compound; space group; case; functional; result; expt.
Ba3Mn2MoO9; P63/mmc; -; PBE+U; "lattice constant a 5.790 Å; lattice constant c 14.37 Å"; -
Ga4Sb3N; P-43m, #215; -; r2SCAN meta-GGA; "lattice constant a 5.734 Å; density 5.798 g/cm³; mean distance to the nearest neighbour 2.293 Å"; -
YNi2B2C; I4/mmm; at 5 GPa; DFT (PBE); "lattice constant a 3.510 Å; lattice constant c 10.33 Å; density 6.258 g/cm³; mean distance to the nearest neighbour 1.847 Å; shortest distance from C to its first shell of neighbours 1.486 Å; longest distance from C to its first shell of neighbours 1.486 Å"; YNi2B2C (I4/mmm) at ambient pressure: a = 3.52 Å (approximate)
PtZrS4; C2/m, #12; under biaxial strain of -0.75% in the (100) plane; PBE+D3(BJ); "lattice constant a 12.60 Å; lattice constant b 3.562 Å; lattice constant c 5.809 Å; density 5.768 g/cm³; mean distance to the nearest neighbour 2.445 Å; shortest distance from S to its first shell of neighbours 2.421 Å"; -
ZnAgScPr; P4mm, #99; -; DFT (PBEsol); "lattice constant a 3.329 Å; lattice constant c 7.498 Å; density 7.177 g/cm³; mean distance to the nearest neighbour 2.914 Å"; -
GeSiO4; P-3m1; at 2 GPa; DFT (PBE); "lattice constant a 5.447 Å; density 2.360 g/cm³"; -
Pt2Ta2SSe7; Pm, #6; -; PBE+D3(BJ); "lattice constant a 6.039 Å; lattice constant b 3.549 Å; lattice constant c 11.54 Å; density 8.976 g/cm³; mean distance to the nearest neighbour 2.502 Å; β of the conventional cell 91.24 °"; -
HfTi3Si2Ge2; Pm; -2.25% biaxial strain in the (001) plane; r2SCAN meta-GGA; "lattice constant a 4.991 Å; lattice constant b 3.631 Å; lattice constant c 6.860 Å; density 6.991 g/cm³; mean distance to the nearest neighbour 2.510 Å; shortest distance from Ge to its first shell of neighbours 2.537 Å"; -
C15 NbCr2; Fd-3m; -1% biaxial strain in the (111) plane; DFT (PBE); "lattice constant a 6.920 Å; density 7.895 g/cm³; mean distance to the nearest neighbour 2.576 Å; shortest distance from Nb to its first shell of neighbours 2.851 Å; longest distance from Nb to its first shell of neighbours 3.036 Å; strain normal to the (111) plane 1.087 %"; "unstrained NbCr2 (Fd-3m): density = 7.76 g/cm³; unstrained NbCr2 (MgCu2 type, Fd-3m): a = 6.99 Å"
HfAl2SnO6; P4/mmm, #123; under an applied pressure of 2 GPa; DFT (PBE); "lattice constant a 3.697 Å; lattice constant c 7.486 Å; density 7.257 g/cm³; mean distance to the nearest neighbour 1.992 Å; shortest distance from Al to its first shell of neighbours 1.833 Å; longest distance from Al to its first shell of neighbours 1.911 Å"; -
Fe3Ni3AlSb; Amm2; -1.5% biaxial strain in the (001) plane; DFT (PBEsol); "lattice constant a 4.058 Å; lattice constant b 5.045 Å; lattice constant c 9.218 Å; density 8.664 g/cm³; mean distance to the nearest neighbour 2.449 Å; shortest distance from Al to its first shell of neighbours 2.502 Å"; -
In2SiGeO7; Cm, #8; uniaxial strain ε = -0.8% along [001]; DFT (PBEsol); "lattice constant a 6.614 Å; lattice constant b 8.800 Å; lattice constant c 4.810 Å; density 5.364 g/cm³; mean distance to the nearest neighbour 1.762 Å; shortest distance from O to its first shell of neighbours 1.612 Å"; -